First-principles data

transition-state theory on optB88-vdW//r²SCAN+rVV10 run on bare TiN(100), reaction Mo(cht)(CO)3 → C10H7MoO3* + H* (by C-H scission, on the surface's metal atoms; Mo(cht)(CO)3 = tricarbonyl(cycloheptatriene)molybdenum) at a full inhibitor layer of 3-hexyne (bound by hexyne → C6H9* + ½ H2; 2.8 per nm²), less one molecule per cell,, 1.78 nm² cell, gas at 10 Pa (remark: not checked against measurements; assumes that the H is carried off; from a constrained structure, not a true saddle; its electronic state is in doubt; other bonds change too; with estimated vibrations) finished: log10 of the site-normalised net rate (s⁻¹) at 150 °C, parallel reactions not considered = -6.6, log10 of the site-normalised net rate (s⁻¹) at 250 °C, parallel reactions not considered = -5.8, log10 of the site-normalised net rate (s⁻¹) at 350 °C, parallel reactions not considered = -5.4
transition-state theory on rev-vdW-DF2//r²SCAN+rVV10 run on bare copper(111), reaction C3H7O* → C3H7* + O* at a full inhibitor layer of isopropanol (bound by iPrOH → C3H7O* + ½ H2; 3.4 per nm²), 1.48 nm² periodic slab model (remark: r2SCAN+rVV10 missed its lab check on layers' densities and losses; the product can fall back, so it assumes a further step that takes 1 s; the products may lie far above their lowest places; with estimated vibrations) finished: log10 of the site-normalised net rate (s⁻¹) at 150 °C, parallel reactions not considered = -14.7, log10 of the site-normalised net rate (s⁻¹) at 250 °C, parallel reactions not considered = -11.8, log10 of the site-normalised net rate (s⁻¹) at 350 °C, parallel reactions not considered = -9.9, log10 of the site-normalised net rate (s⁻¹) at 450 °C, parallel reactions not considered = -8.5
transition-state theory on optB88-vdW//r²SCAN+rVV10 run on methyl-terminated amorphous SiO2 with residual OH (2.8 Si-CH3 and 1.4 OH per nm²), a model of SiOCH, reaction O-H* + TiI4 → O-TiI3* + HI at a full inhibitor layer of (dimethylamino)trimethylsilane (bound by SiMe3(NMe2) + H* → SiC3H9* + C2H7N; 0.7 per nm²), surface cell area 1.45 nm², p = 10 Pa (remark: not checked against measurements; one patch of a glass that a learned potential made; the slab may have a lower form; with estimated vibrations) finished: log10 of the site-normalised net rate (s⁻¹) at 250 °C, parallel reactions not considered = -2.5, log10 of the site-normalised net rate (s⁻¹) at 400 °C, parallel reactions not considered = -2.0, log10 of the site-normalised net rate (s⁻¹) at 550 °C, parallel reactions not considered = -1.7
transition-state theory on r²SCAN+rVV10 run on bare ruthenium(10-10), reaction [C5H14NSi]* + HfCl4 → Cl* + [C5H14NSi]HfCl3* at a full inhibitor layer of (dimethylamino)trimethylsilane (bound by SiMe3(NMe2) → SiC5H14N* + ½ H2; 2.2 per nm²), surface cell area 0.92 nm², p = 10 Pa (remark: not checked against measurements; a product has no bond to the surface, and might desorb; from a constrained structure, not a true saddle; its electronic state is in doubt; r2SCAN+rVV10's magnetism here may be an artefact; the product can fall back, so it assumes a further step that takes 1 s; with estimated vibrations) finished: log10 of the site-normalised net rate (s⁻¹) at 150 °C, parallel reactions not considered = -8.5, log10 of the site-normalised net rate (s⁻¹) at 250 °C, parallel reactions not considered = -9.4, log10 of the site-normalised net rate (s⁻¹) at 350 °C, parallel reactions not considered = -10.0
transition-state theory on r²SCAN+rVV10 run on bare Pt(111), reaction MoCl5 → MoCl4* + Cl* at a full inhibitor layer of butylphosphonic acid (bound by BuPO3H2 → PC4H10O3* + ½ H2; 4.8 per nm²), 1.67 nm² cell, gas at 10 Pa (remark: not checked against measurements; from a constrained structure, not a true saddle; the final products' energy is unknown; the inhibitors move aside, over an unknown barrier; the top may be a constrained point on the way into the layer; with estimated vibrations) finished: log10 of the site-normalised net rate (s⁻¹) at 250 °C, parallel reactions not considered = -14.3, log10 of the site-normalised net rate (s⁻¹) at 400 °C, parallel reactions not considered = -11.3, log10 of the site-normalised net rate (s⁻¹) at 550 °C, parallel reactions not considered = -9.4
transition-state theory on optB88-vdW//r²SCAN+rVV10 run on (NH2 + H)/Si(100)-(2×1) (1 NH2 and 1 H per dimer, all NH2 on the same side of the row), reaction Si-H* + MoCl5 → Si-Cl* + MoHCl4, surface cell area 1.18 nm², p = 10 Pa (remark: r2SCAN+rVV10 missed its lab check on sticking probabilities; includes a rearrangement of the surface; the adsorbed molecule has a nearly broken bond; with estimated vibrations) finished: log10 of the site-normalised net rate (s⁻¹) at 150 °C, parallel reactions not considered = 0.0, log10 of the site-normalised net rate (s⁻¹) at 250 °C, parallel reactions not considered = 2.2, log10 of the site-normalised net rate (s⁻¹) at 350 °C, parallel reactions not considered = 3.2, log10 of the site-normalised net rate (s⁻¹) at 450 °C, parallel reactions not considered = 2.7
transition-state theory on r²SCAN+rVV10 run on hydroxylated monoclinic HfO2(-111), with 2.3 terminal OH and 2.3 bridging OH per nm², reaction O-[C3H9Si]* + HfCl4 → O-HfCl3* + [C3H9Si]Cl at a full inhibitor layer of (dimethylamino)trimethylsilane (bound by SiMe3(NMe2) + H* → SiC3H9* + C2H7N; 3.1 per nm²), 1.31 nm² cell, gas at 10 Pa (remark: not checked against measurements; a higher saddle may lie on the way; with estimated vibrations) finished: log10 of the site-normalised net rate (s⁻¹) at 150 °C, parallel reactions not considered = -26.7, log10 of the site-normalised net rate (s⁻¹) at 250 °C, parallel reactions not considered = -21.9, log10 of the site-normalised net rate (s⁻¹) at 350 °C, parallel reactions not considered = -18.6
transition-state theory on optB88-vdW//r²SCAN+rVV10 run on bare tungsten(110), reaction MoCl5 → MoCl4* + Cl* at a full inhibitor layer of butanal (bound by butanal → C4H7O* + ½ H2; 4.0 per nm²), less one molecule per cell,, surface cell area 1.48 nm², p = 10 Pa (remark: not checked against measurements; other bonds change too; the inhibitors move aside, over an unknown barrier; the product can fall back, so it assumes a further step that takes 1 s; with estimated vibrations) finished: log10 of the site-normalised net rate (s⁻¹) at 250 °C, parallel reactions not considered = -7.5, log10 of the site-normalised net rate (s⁻¹) at 400 °C, parallel reactions not considered = -5.7, log10 of the site-normalised net rate (s⁻¹) at 550 °C, parallel reactions not considered = -4.4
transition-state theory on r²SCAN+rVV10 run on F-terminated amorphous Al2O3 (7.2 F nm⁻²), reaction [C6H7N]* + MoCl5 → [C6H7N]·MoCl5 at a full inhibitor layer of aniline (bound by aniline → aniline*; 0.9 per nm²), surface cell area 1.11 nm², p = 10 Pa (remark: not checked against measurements; one patch of a glass that a learned potential made; the slab has a lower form; with estimated vibrations) finished: log10 of the site-normalised net rate (s⁻¹) at 250 °C, parallel reactions not considered = -4.4, log10 of the site-normalised net rate (s⁻¹) at 400 °C, parallel reactions not considered = -3.7, log10 of the site-normalised net rate (s⁻¹) at 550 °C, parallel reactions not considered = -3.3
transition-state theory on HSE06-D3(BJ)//r²SCAN+rVV10 run on a-Si3N4 slab terminated by NH2 (4.3 nm⁻²) and NH (4.3 nm⁻²), reaction N-H* + Ru(EtCp)2 → N-Ru(EtCp)* + EtCpH (Ru(EtCp)2 = bis(ethylcyclopentadienyl)ruthenium) at a full inhibitor layer of 1,2-ethanedithiol (bound by ethanedithiol + NH2* → C2H5S2* + NH3; 3.4 per nm²), less one molecule per cell,, surface cell area 1.16 nm², p = 10 Pa (remark: not checked against measurements; a lower path may exist; an unconfirmed saddle; its edge-sharing tetrahedra may be unusually reactive; one patch of a glass that a learned potential made; the reference layer relaxed to a lower form; the separated products may be too high; the slab has a lower form; with estimated vibrations) finished: log10 of the site-normalised net rate (s⁻¹) at 150 °C, parallel reactions not considered = -26.2, log10 of the site-normalised net rate (s⁻¹) at 250 °C, parallel reactions not considered = -21.5, log10 of the site-normalised net rate (s⁻¹) at 350 °C, parallel reactions not considered = -18.3
transition-state theory on r²SCAN+rVV10 run on wurtzite CoO(0001) with 5.7 bridging OH per nm² (a model of cobalt's native oxide), reaction O-H* + Hf(NMe2)4 → O-Hf(NMe2)3* + HNMe2 (Hf(NMe2)4 = tetrakis(dimethylamido)hafnium) at a full inhibitor layer of bis(dimethylamino)dimethylsilane (bound by SiMe2(NMe2)2 + H* → SiC4H12N* + C2H7N; 2.8 per nm²), 1.40 nm² cell, gas at 10 Pa (remark: not checked against measurements; from a constrained structure, not a true saddle; the final products' energy is unknown; with estimated vibrations) finished: log10 of the site-normalised net rate (s⁻¹) at 150 °C, parallel reactions not considered = -63.8, log10 of the site-normalised net rate (s⁻¹) at 250 °C, parallel reactions not considered = -52.7, log10 of the site-normalised net rate (s⁻¹) at 350 °C, parallel reactions not considered = -45.1
transition-state theory on r²SCAN+rVV10 run on bare NiAl(110), reaction Ru(dmbd)(CO)3 → C9H9O3Ru* + H* (by C-H scission; Ru(dmbd)(CO)3 = tricarbonyl(2,3-dimethylbutadiene)ruthenium), 0.92 nm² cell, gas at 10 Pa (remark: this method missed its lab check on sticking probabilities; assumes that the H is carried off; other bonds change too; the adsorbed molecule has a nearly broken bond; with estimated vibrations) finished: log10 of the site-normalised net rate (s⁻¹) at 150 °C, parallel reactions not considered = 0.6, log10 of the site-normalised net rate (s⁻¹) at 250 °C, parallel reactions not considered = 2.5, log10 of the site-normalised net rate (s⁻¹) at 350 °C, parallel reactions not considered = 1.7, log10 of the site-normalised net rate (s⁻¹) at 450 °C, parallel reactions not considered = 1.0